{"compound": "WMoS2Se2", "space_group": "P3m1", "method": "DFT (PBE)", "calculated HOMO-LUMO energy gap ΔE_HL [eV]": 0.127}
{"compound": "Hf2ZrTiN4Br4", "space_group": "Fmm2", "system": "nanosheet, 1-layer slab", "method": "SCAN", "electron band mass [m0]": 0.37}
{"compound": "ordered ZnS0.5Se0.5", "space_group": "Pmc2_1", "system": "(010) slab, t_film = 20.5 Å", "method": "HSE06@PBE", "conduction band minimum below the vacuum level [eV]": 3.84}
{"compound": "TiNbSi4", "space_group": "Amm2", "method": "MACE-MPA-0 (machine-learned potential)", "cell volume per atom [Å^3/atom]": 14.6}